r2SCAN+rVV10 gives C34H30O8 in P-1, No. 2 a m_h* along a of 1.4 m0.
DFT-r2SCAN gives GdLa3O4Br4 in P4mm, No. 99 an occupation n_5d per La atom of 1.2, an occupied La 5d band centre relative to the VBM of -2.07 eV, an occupation n_4f per La atom of 0.2, an occupied La 4f band centre relative to the VBM of -1.17 eV, an occupation n_5d per Gd atom of 1.2 and an occupied Gd 5d band centre relative to the VBM of -2.13 eV.
DFT-r2SCAN gives CoTa in P6_3/mmc, No. 194 a ΔE_f of -0.11 eV per atom.
DFT-r2SCAN gives Rh6MoMg in P4/mmm, No. 123 a real part of the relative permittivity at 633 nm of -9.3 and an imaginary permittivity ε″ at 633 nm of 47.
DFT-r2SCAN predicts that Ta3C in R-3m, No. 166 has a plasma frequency ω_p of 4.09 eV, a root-mean-square Fermi velocity of 4.68 ×10⁵ m/s, a ρ_0 × λ of 14.4 ×10⁻¹⁶ Ω m², a smallest principal plasma frequency of 2.84 eV, a maximum Drude plasma frequency of 4.59 eV and a resistivity × MFP along the best axis of 11.5 ×10⁻¹⁶ Ω m².
DFT-r2SCAN predicts that ZrCu2TeSeS in C2/m, No. 12 has an occupied Te 5p band centre relative to the VBM of -3.66 eV, an occupation n_4p per Se atom of 4.6, an occupied Se 4p band centre relative to the VBM of -3.55 eV, an occupation n_3p per S atom of 4.7 and an occupied S 3p band centre relative to the VBM of -4.36 eV.
DFT-r2SCAN gives Cs3AcAs2O6 in P-3m1 an EFG tensor eigenvalue V_zz for O of 9.23 ×10²¹ V/m², an O-site field-gradient asymmetry parameter of 0.01, an O NQCC (absolute value) of 5.71 MHz and a highest pure quadrupole resonance frequency of oxygen of 1.71 MHz.
DFT-r2SCAN gives Rh2FeW in I4/mmm, No. 139 an occupation n_5d per W atom of 4.8, a barycentre of the filled part of the W 5d band referenced to the Fermi energy of -3.22 eV, an occupation n_3d per Fe atom of 6.6, a barycentre of the filled part of the Fe 3d band referenced to the Fermi energy of -3.02 eV, an occupation n_4d per Rh atom of 8.2 and a barycentre of the filled part of the Rh 4d band referenced to the Fermi energy of -3.23 eV.
DFT-r2SCAN gives iridium in P4_2/mnm, No. 136 a perceptual lightness L* of 89, a color coordinate a* of 0.00, a CIE b* of 3 and a chroma C* of 3.
r2SCAN+rVV10 shifted to the HSE06 gap gives C12H24MnN10O8 in P-1, No. 2 a direct absorption onset at α = 1 μm⁻¹ of 5.07 eV, a calculated blueshift of the absorption onset from the bandgap of 1.52 eV, a direct absorption onset at α = 10 μm⁻¹ of 5.13 eV, a direct contribution to the absorption coefficient at 589 nm of 0.00 per μm and an ideal solar cell efficiency for a 0.5 μm thick absorber with direct absorption only of 0.1 %.
DFT-HSE06 predicts that Mo2ZnO7 in P2_1, No. 4 has a calculated band-gap energy of 4.85 eV.
DFT-r2SCAN gives MnNbZr in I4mm, No. 107 a width of the photon-energy range with hyperbolic dispersion of 0.00 eV and a ⟨ε_2^inter⟩ (800–2500 nm) of 54.
DFT-r2SCAN predicts that Au3Ba4Ge in Pmm2, No. 25 has an average QTAIM atomic volume of Ba of 30.8 Å3, an average QTAIM atomic volume of Au of 37.0 Å3 and an average QTAIM atomic volume of Ge of 35.2 Å3.
DFT-r2SCAN predicts that Co9Mg2Sc in R-3m, No. 166 has a d_NN(Co–Co) of 2.39 Å, a first-neighbor distance r(Sc–Co) of 2.78 Å and a first-neighbor distance r(Mg–Co) of 2.80 Å.
DFT-r2SCAN gives Pt3PdMg4 in R-3m, No. 166 a DOS at E_F of 0.37 per eV per atom.
DFT-r2SCAN gives La2Pt4Zn3Ge in P-4m2 an imaginary part of the interband dielectric function at 0.5 eV of 51, an imaginary part of the interband dielectric function at 0.75 eV of 38, an imaginary part of the interband dielectric function at 1 eV of 40, an imaginary part of the interband dielectric function at 1.25 eV of 27, an imaginary part of the interband dielectric function at 1.5 eV of 23 and an imaginary part of the interband dielectric function at 2 eV of 15.